Calculated properties

Calculations on a surface Co atom (bonded to 6 Si, and to Cl and Ta of the adsorbate; 0.5 Å below the adsorbate-free surface's top heavy atom) beside reacted TaCl5 (split into Cl3Ta (on Co and Si), Cl (on Si) and Cl (on Co and Si)) on Si-terminated bare CoSi2(111) surface (outermost trilayer Si-Co-Si) (coverage 0.91 per nm²) with r2SCAN+rVV10 (remark: other products may be lower) yield a d_min(Co–Si) of 2.31 angstrom, a largest bond length d(Co–Si) of 2.39 angstrom, a distance from surface Co to the bonded Cl atom of the adsorbate of 2.32 angstrom and a distance from surface Co to the bonded Ta atom of the adsorbate of 2.80 angstrom.